Simulation summary

Compound	Case	Method	Net spin on the atom (in its Voronoi cell) [electrons]
Si (elemental silicon)	Ge_Si-N_i, charge 0, spin 1/2, about Cs symmetry, nucleus: Si with 1 N at 1.73 Å and 3 Si at 2.29 to 2.66 Å, with the most spin	DD-PBE0 on HSE06 geometries	0.382